formula	system	functional	remark	per-atom dissociation energy of the supported cluster into isolated adatoms [eV]	energy to remove one atom from the cluster as an isolated adatom [eV]	E/atom above the bulk metal [eV]	mean adsorption energy per atom relative to free atoms (positive = exothermic) [eV]
a 3-atom Cu cluster on bare MgO(100)	lowest form found, unreacted with the surface	rev-vdW-DF2	the same calculation in r2SCAN+rVV10 missed its lab check	0.84	0.91	1.72	1.88